Computed values

## thermal ALD of ScSi on Sc/Si-terminated ScSi(010) (axes c < a < b) from Sc(Me-amd)Cp2, then SiH3Cl, doses: 10 Pa for 2 s then 100 Pa for 10 s, with 5 s purges, Me-amd: N,N'-dimethylacetamidinate
a mean-field microkinetic model on RPBE//rev-vdW-DF2 (worse than guessing on published processes) results
remark: this model missed its lab check; the model has no silicide that is richer in Si; the precursor already loosens a ligand as it lands; the model has no sink for the precursor's carbon, so any that stays limits growth; no growth of ScSi; that may be false, as this functional puts deposition too far uphill
net Sc growth per cycle at 100 °C: 0.00 atoms/nm²
net Sc growth per cycle at 200 °C: 0.00 atoms/nm²
net Sc growth per cycle at 300 °C: 0.00 atoms/nm²
net Sc growth per cycle at 400 °C: 0.00 atoms/nm²